First-principles data

oxygen vacancy with incorporated nitrogen near the interface between amorphous HfO2 and the amorphous InGa3Zn2O8 beneath it, at a depth of 1.0 Å in amorphous HfO2 from interface 1; HSE06 (remark: one site in one model; a metastable level; the defect moves or rebonds away from this site; includes a wider rearrangement of the stack; this method missed its lab check); +4/+3 trap level above the valence band edge of amorphous InGa3Zn2O8: 2.76 eV; +3/+2 trap level above the valence band edge of amorphous InGa3Zn2O8: 2.78 eV; +2/+1 trap level above the valence band edge of amorphous InGa3Zn2O8: 2.41 eV
N-on-O substitutional defect near the amorphous Al2O3/amorphous InGa3Zn2O8 heterointerface, 2.5 Å from interface 1 in a-InGa3Zn2O8, coordinated by 2 Ga and 2 Zn; r2SCAN (remark: one site in one model; a metastable level in HSE06; the glass itself may hold the carrier; includes a wider rearrangement of the stack; the same calculation in HSE06 missed its lab check); +1/0 trap level above the valence band edge of amorphous InGa3Zn2O8: 0.89 eV